Simulation summary

MgO, B incorporated on the Mg sublattice (BMg), charge 0, spin 1/2, about C3v symmetry, nucleus: Mg with 6 O at 2.03 to 2.12 Å and 1 B at 2.53 Å, 2.53 Å from the atom with the most spin, mean of 3 alike by HSE (remark: the isotropic part lacks core polarization) -> isotropic ²⁵Mg hyperfine coupling a -3.63 MHz, axial ²⁵Mg hyperfine coupling b (A∥ = a + 2b) -0.15 MHz